Simulation summary

- Al(iPr-amd)I2* → AlI2* + iPr-amd* on the Al-terminated Ni2Al3(10-11) surface, iPr-amd: N,N'-diisopropylacetamidinate: optB88-vdW//rev-vdW-DF2 (remark: this method puts whole depositions too far uphill) ΔEr (each adsorbed species calculated separately) -0.35 eV
- elementary step C2H5* + * → C2H4* + H* on Mo5Si3(110) with Si termination: r2SCAN+rVV10//rev-vdW-DF2 (remark: not checked against measurements) ΔEr (each adsorbed species calculated separately) -0.42 eV
- Si3H8* → SiH3SiHSiH3* + H* on Ni/Si-terminated NiSi(111) with 1.7 preadsorbed CH2CHCH2 per nm², 1.16 nm² cell: optB88-vdW//rev-vdW-DF2 (remark: not checked against measurements) ΔEr (each adsorbed species calculated separately) -1.28 eV
- SiH3N(C(CH3)(NCH(CH3)2))(CH(CH3)2)* → SiH2N(C(CH3)(NCH(CH3)2))(CH(CH3)2)* + H* on Co(0001): r2SCAN+rVV10//rev-vdW-DF2 (remark: not checked against measurements; a lower, chelated state may have been missed) ΔEr (each adsorbed species calculated separately) -2.49 eV
- reaction MoO(acac)2(OH)* + H* → MoO(acac)2* + H2O* on Mo(111), acac: acetylacetonate: optB88-vdW//rev-vdW-DF2 (remark: this method puts whole depositions too far uphill; close to its periodic image, so may depend on the cell's size) ΔEr (each adsorbed species calculated separately) 1.17 eV
- reaction Cu(P(CH3)3)(acac)* → Cu(P(CH3)3)* + acac* on Al-terminated θ-CuAl2(001) precovered with 10.9 Al per nm², 1.83 nm² cell, acac: acetylacetonate: rev-vdW-DF2 (remark: this method puts whole depositions too far uphill; the surface itself rearranges; an adsorbed state may be short-lived; it may split as it lands; the layer rearranges into a higher form than its reference, and a lower one may exist) ΔEr (each adsorbed species calculated separately) -1.44 eV
- reaction Ir(EtCp)* → Ir(cyclo[C(CH2CH2)CHCHCHCH])* + H* on Ir(100): RPBE//rev-vdW-DF2 (remark: this method puts whole depositions too far uphill; an adsorbate's ring lies on the surface, and has nearly left its metal) ΔEr (each adsorbed species calculated separately) 0.32 eV
- amorphous Al2SiO5, reaction Al-O + HCl → Al-Cl + H-O of one molecule with one Al-O bond, at one 1.75 Å bond picked as typical, with the attacked Al bonded to 4 O, and the leaving O to 1 Si and 2 Al at angles of 116° and 150° to the bond: r2SCAN on r2SCAN+rVV10 geometries (remark: the same calculation in r2SCAN+rVV10 missed its lab check on reaction energies; a learned potential made the glass; other bonds change too; the search is unsure in glasses with a metal; the attacked bond doesn't fully break) energy change on reaction, starting from the free gas and the gas-free glass (negative when favoured) 2.72 eV
- the reaction Al(N(CH3)2)Cl2* → AlCl2* + N(CH3)2* on Al/Ru-terminated RuAl(110): rev-vdW-DF2 (remark: this method puts whole depositions too far uphill) ΔEr (each adsorbed species calculated separately) 0.57 eV
- Si0.5Ge0.5(100)-(2×1), with one F on each dimer atom, etch step (*Ge)(*Si)GeF2 + H(g) → (*Si)GeHF2 + *Ge• (H• breaking the Ge-Ge back bond; once the site has reacted with 1 F2), at a site with one Ge that starts bonded to F at 1.72, F at 1.78, Si at 2.40 and Ge at 2.43 Å, whose 2.43 Å bond breaks, 1.22 nm² cell: HSE06-D3(BJ)//r2SCAN+rVV10 (remark: not checked against measurements; one random arrangement of the alloy) ΔE (separated reactants → product) -0.97 eV, relative energy of the product at the best site found (separated reactants as zero) -1.20 eV
- transfer of one hydrogen atom from CH3OH* to the surface, leaving CH2OH*, on Rh(211) initially covered with 1.7 EtCp groups/nm², 1.78 nm² cell: RPBE//rev-vdW-DF2 (remark: not checked against measurements) ΔEr (each adsorbed species calculated separately) -0.12 eV
- hydroxylated α-Al2O3(0001), with 15.3 bridging OH per nm², reaction O-H* + InMe2(dmp) → O-InMe(dmp)* + CH4 (first ligand exchange; dmp = 3-dimethylaminopropyl), 1.37 nm² cell: r2SCAN+rVV10 (remark: not checked against measurements) net energy change from isolated reactants to isolated products -1.28 eV, ΔE from infinitely separated reactants to infinitely separated products for the best of the sites tested -1.41 eV, reaction energy ΔEr before product desorption, referenced to the separated reactants -1.54 eV, gaseous product desorption energy 0.26 eV
- the reaction cyclo[C(CCH2)CHCHCHCH]* → cyclo[C(CCH2)CCHCHCH]* + H* on Co/Si-terminated CoSi2(110): RPBE//rev-vdW-DF2 (remark: not checked against measurements) ΔEr (each adsorbed species calculated separately) -0.20 eV
- reaction HfCp2* → Hf(cyclo[CCHCHCHCH])(Cp)* + H* on Hf/N-terminated HfN(100): optB88-vdW//rev-vdW-DF2 (remark: this method puts whole depositions too far uphill) ΔEr (each adsorbed species calculated separately) -0.75 eV
- H/Si(100)-(2×1) with H-Si-Si-H dimers, etch step (*Si)2(*SiH)Si• + FNO(g) → (*Si)2(*SiH)SiF + NO(g) (the dangling bond taking F from FNO), 1.18 nm² cell: HSE06-D3(BJ)//r2SCAN+rVV10 with a ωB97M-V cluster correction (remark: not checked against measurements; other bonds change too) net energy change from isolated reactants to isolated products -3.26 eV, reaction energy before product desorption (relative to isolated reactants) -4.76 eV, desorption energy of the gas-phase product 1.50 eV
- hydroxylated wurtzite ZnO(10-10), with 3.0 terminal OH, 3.0 bridging OH and 3.0 H2O per nm², reaction O-H* + WF6 → O-WF5* + HF (first ligand exchange), 1.34 nm² cell: rev-vdW-DF2//r2SCAN+rVV10 (remark: not checked against measurements) E_rxn at the most stable site found (separated products vs. separated reactants) -0.69 eV